Computed values

When Rh5La2Si2 in P4/mmm is calculated with r2SCAN meta-GGA, the volume per atom is 17.6 Å^3/atom.

We ran r2SCAN+rVV10 on BiNaTe2 in R-3m and found that its average partial charge on sodium by Bader partitioning is 0.85 e, its average partial charge on bismuth by Bader partitioning is 0.89 e and its average partial charge on tellurium by Bader partitioning is -0.87 e.